Simulation summary

r2SCAN+rVV10 gives the reaction Ni* + TMEDA(g) → Ni(TMEDA)* (TMEDA = tetramethylethylenediamine) at the added Ni atom (originally bonded to 4 Cl) on NiCl2(10-14) plus one NiCl2 unit (1.44 nm² cell) (remark: not checked against measurements) a reaction energy of the ligand's uptake of -2.49 eV.
r2SCAN gives one carbon atom introduced into the amorphous Ta36Si14N50 structure (in one cell, at the highest saddle of the easiest endless path, with nearby atoms N 1.42, Si 1.83, Ta 2.10, Ta 2.11, Ta 2.26 Å away) (remark: a learned potential made the glass) a Bader effective charge of C of -1.15 e, a partial atomic volume Ω_C (rough estimate) of 9.4 Å3 and a largest single-atom displacement in the host matrix (species: Si) of 0.85 Å.
r2SCAN gives interstitial O2 in a-InGaZnO4 (cooling rate 270 K/ps) (at a site beside a void where it rests at charge 0 as a triplet O2 molecule, with O bonded to no metal, and O bonded to no metal) (remark: a learned potential made the glass; not checked against measurements, and a related check on crystals missed; one site in one model) a transition level (0/−2) below Ec of 0.46 eV, an acceptor level (0/−1) below Ec of 0.75 eV and a double acceptor level (−1/−2) below Ec of 0.18 eV.
r2SCAN on r2SCAN+rVV10 geometries predicts that 2H-MoS2:V (P63/mmc, [V] = 7.7×10²⁰ cm⁻³, 4.17% of Mo sites) (bulk layered crystal, periodic array of neutral dopants, at the undoped r2SCAN+rVV10 lattice, no spin-orbit coupling) (remark: the same calculation in HSE06 missed its lab check) has a computed Δ(EC − EV) on doping for the host-like band edges of -0.046 eV.